aqueous cleavage of the Si-P bond of SiH2(OH)-PH2 (a cluster model of phosphorus-doped silicon) by water (helped by NH3), 1 M etchant, 3 more waters treated explicitly, associative channel by ωB97M-V/SMD//B3LYP-D4 (remark: this method missed its lab check) -> ΔG‡ component at 25 °C from the electronic energy in vacuum -30.5 kJ mol⁻¹, continuum solvation component of the Gibbs free energy barrier at 25 °C 25.7 kJ mol⁻¹, zero-point energy contribution to the Gibbs free energy of activation at 25 °C 3.3 kJ mol⁻¹, ΔH‡_thermal (25 °C, excl. ZPE) -2.5 kJ mol⁻¹, entropic contribution (−TΔS‡) to the Gibbs free energy of activation at 25 °C 56.1 kJ mol⁻¹